Computed values

| formula | space group | system | theory | remark | atomic volume [Å3/atom] |
|---|---|---|---|---|---|
| Mg₃Zn₂Se₂Te₃ | Imm2, #44 | - | PBEsol | - | 28.5 |
| Be₈CoIrAl₂ | P-4m2, #115 | - | r2SCAN | - | 9.1 |
| CoNiAl₃ | Imm2, #44 | under biaxial strain of -0.5% in the (100) plane | r2SCAN | - | 12.8 |
| CF3I | Cmce | - | rVV10 | doubtful: this method may have relaxed the cell to another structure than the given one | 19.8 |